Calculated properties

Measurements on GaAs (phase not stated) find an ionisation energy of 5.47 eV (photothreshold).
Task: estimate the PBE+D3(BJ) result for a (10-10)-oriented surface of 2H-gallium arsenide (13.8 Å thick).
Answer: ionization energy 4.69 eV

Task: estimate the DFT (LDA) result for an antimony substitutional on zirconium in ordered Hf0.5Zr0.5O2 (No. 12) (x_Sb = 25%).
Answer: net spin moment of the cell 0.971 μB and largest spin moment on one atom 0.234 μB